{"compound": "monoclinic ZrO₂(-111) hydroxylated to 4.5 bridged OH groups/nm²", "system": "surface Zr atom (bonded to 6 O; 1.4 Å below the adsorbate-free surface's top heavy atom) beside intact adsorbed NH3, adsorbate coverage of 0.75 per nm²", "method": "PBEsol ΔSCF on r2SCAN+rVV10 geometries", "remark": "its lab check passed, but had no case like this; its calibration, in a metal, may not carry over; a bond of the surface opens; less sure for a transition metal in a compound", "core-level Zr 3d5/2 binding energy (from the vacuum level of the adsorbate-free surface, calibrated to one measured line) [eV]": 186.13}